Simulation summary

Calculations on a dilute solid solution of chlorine in Ti2SiN in P63/mmc, hexagonal with DFT-r2SCAN yield a heat of solution of Cl on N's site of 2.16 eV, a heat of solution of Cl on N's site at saturation of 4.34 eV and a change of volume by one atom of Cl on N's site of 11.2 Å³.

Calculations on a dilute solid solution of chlorine in ordered Zr0.125Ti0.875N in Fm-3m, cubic with DFT-r2SCAN yield a heat of solution of Cl on N's site of 0.45 eV, a heat of solution of Cl on N's site at saturation of 2.97 eV and a change of volume by one atom of Cl on N's site of 12.3 Å³.